Computed values

[r²SCAN] polar orthorhombic HfO2 (space group Pca2_1) with 3.12% of the cations replaced by Al and 1.56% of the anions replaced by F, mechanically free, single Hf31AlO63F SQS, monodomain, long axis as 1, polarization as 3, sign of P taken from the fluorite reference (remark: not checked against measurements): e33 = -1.32 C/m2, e31 = -2.14 C/m2, e32 = -1.54 C/m2, e15 = -0.40 C/m2, e24 = 0.58 C/m2
[PBEsol on r²SCAN geometries] extra iridium atom in fluorosilicate glass (SiOF) with F content of 7%, q = +2, E_F = E_g/2 above the VBM, average of the lowest-energy sites of all cells (remark: not checked against measurements; the glass is a bond-switching model): incorporation energy with respect to bulk Ir = 8.26 eV, insertion energy relative to an isolated Ir atom = -0.12 eV